Calculated properties

With rev-vdW-DF2//r²SCAN+rVV10, we obtain for the etch step (*N)2(*NH)SiCl + H2O(g) → (*N)(*NH)SiCl(OH) + *NH (H2O breaking the Si-N back bond (to *N)) on β-Si3N4(0001) slab covered with 6.0 Cl/nm² and 6.0 NH/nm² (lateral cell size: 1.50 nm²) (remark: not checked against measurements) an energy of adsorption before reaction (negative = favourable) of -0.15 eV, an E(product) − E(separated reactants) of 0.51 eV and a reaction energy from separated reactants to product at the most favorable site found of 0.39 eV.
With HSE06-D3(BJ)//r²SCAN+rVV10 with a CCSD(T) cluster correction, we obtain for the reaction O-BF2* + H2O → O-BF(OH)* + HF (co-reactant's ligand exchange; following O-H* + BF3 → O-BF2* + HF; the grafted B is bonded to one O of the surface) on low-cristobalite SiO2(101) carrying 4.9 single (Q³) SiOH groups per 100 Å² (computational cell spanning 1.63 nm^2) (remark: not checked against measurements) a pre-reaction adsorption energy (negative = energetically favorable) of -0.86 eV, a reaction energy from separated reactants to separated products of 0.04 eV, a pre-desorption reaction energy E_rxn (vs. separated reactants) of -0.38 eV and a desorption energy of the gas-phase product of 0.42 eV.
With RPBE//r²SCAN+rVV10, we obtain for the reaction P(SiH3)3(g) → P(SiH3)2* + SiH3* (dissociative adsorption) at the two atoms of one dimer (bare Ge and bare Ge) on otherwise H-saturated Ge(001)(2×1) (2.56 nm² simulation cell) (remark: not checked against measurements) a ΔE_ads before reaction (negative if bound) of -0.11 eV and an energy of the product relative to the separated reactants of -0.72 eV.
Calculations on the ligand transfer F* + SOCl2 → Cl* + SOFCl, which hands Cl to a top Ga atom (originally bonded to 5 F) on GaF3(01-12) surface at its five-coordinated site (in-plane supercell area: 2.01 nm2) with HSE06-D3(BJ)//r²SCAN+rVV10 (remark: not checked against measurements) yield an adsorption energy of the reactant in the initial state, negative when bound of -1.31 eV and an energy of the adsorbed product state with respect to the separated reactants of -0.56 eV.
With HSE06-D3(BJ)//r²SCAN+rVV10, we obtain for the etch step H(g) → H (on the site's own C), with the surface's Si-C (the named bond) parted, which frees CH4 (the first reaction of H• near the C-Si back bond of (*Si)CH3; once the site has reacted with 2 H2) on H-terminated 4H-SiC(000-1) (one H per surface C atom) (lateral cell size: 0.98 nm²) (remark: not checked against measurements; on the hexagonally stacked one of this polytype's two terraces) an energy of adsorption before reaction (negative = favourable) of -0.04 eV and an E(product) − E(separated reactants) of -2.69 eV.
With r²SCAN+rVV10, we obtain for the reaction Si2H6(g) → SiH3* + SiH3* (dissociative adsorption) at two top atoms that face each other across a trough (bare Si and bare Si) on otherwise H-covered Si(110) (1.25 nm² cell) (remark: not checked against measurements) a ΔE_ads before reaction (negative if bound) of -0.27 eV and an energy of the product relative to the separated reactants of -2.38 eV.
Calculations on the ligand transfer F* + BCl3 → Cl* + BFCl2, which hands Cl to the added Zr atom (originally bonded to 6 F) on β-phase ZrF4(100) with a single added ZrF4 unit (in-plane supercell area: 1.54 nm2) with rev-vdW-DF2//r²SCAN+rVV10 (remark: not checked against measurements) yield an adsorption energy of the reactant in the initial state, negative when bound of -0.45 eV, a reaction energy from the separated reactants to the separated products of -0.26 eV, an energy of the adsorbed product state with respect to the separated reactants of -0.43 eV and a product desorption energy of 0.17 eV.